{"compound": "Ag2HgSnTe2Se2", "space_group": "C2", "system": "(11-1) surface", "method": "r²SCAN+rVV10", "remark": "perhaps lowered by a distortion", "surface energy [J/m²]": 0.34}